{"compound": "intergranular diffusion of P along the Σ5 (310)[001] symmetrical tilt boundary in fcc Cu", "method": "DFT-PBEsol", "remark": "the same calculation in r2SCAN missed its lab check", "diffusion activation energy along [001], including any defect formation [eV]": 0.59}